First-principles data

| Compound | Theory | Remark | Result |
|---|---|---|---|
| film of Fe(110) on LiZnN(110) | r²SCAN+rVV10 | this method failed a lab check: work of separation | W<sub>sep</sub> 2.38 J/m^2 |
| film of Ag(111) on Zr<sub>2</sub>InN(0001) | r²SCAN+rVV10 | - | W<sub>sep</sub> 3.11 J/m^2; closest atomic contact across the interface 2.77 angstrom; CPD 0.00 eV |
| film of TiSb<sub>2</sub>(101) on AlGaAs<sub>2</sub>(112) [zincblende (110)] | r²SCAN+rVV10 | this method failed a lab check: work of separation | W<sub>sep</sub> 1.00 J/m^2 |
| Cm ScAl3N4(010) [wurtzite (11-20)] on I-42d CuGaS2(101) | r²SCAN+rVV10 | - | W<sub>sep</sub> 1.08 J/m^2; closest atomic contact across the interface 1.90 angstrom; potential step due to the interface dipole -1.43 eV |
| film of InGaAs<sub>2</sub>(112) [zincblende (110)] on AlGaAs<sub>2</sub>(112) [zincblende (110)], lattice match 2 | r²SCAN+rVV10 | - | W<sub>sep</sub> 1.67 J/m^2; minimum atom–atom separation across the interface 2.43 angstrom; interface dipole barrier -0.10 eV |
| Ni(001)–ZnAl<sub>2</sub>O<sub>4</sub>(001) interface | r²SCAN+rVV10 | this method failed a lab check: a work of adhesion's change between two substrates | W<sub>sep</sub> 1.33 J/m^2; adhesion energy W<sub>ad</sub> (capped at twice the metal's surface energy) 1.33 J/m^2; equilibrium wetting angle θ<sub>eq</sub> 123 degrees |
| P42/mnm ZnF2(110) on I41/amd ZrSiO4(100) | r²SCAN+rVV10 | - | W<sub>sep</sub> 0.83 J/m^2; closest atomic contact across the interface 2.09 angstrom; potential step due to the interface dipole 1.26 eV |
| film of NiSi(111) on Sb<sub>2</sub>Te(0001) | r²SCAN+rVV10 | - | W<sub>sep</sub> 1.50 J/m^2; closest atomic contact across the interface 2.45 angstrom; CPD 0.15 eV |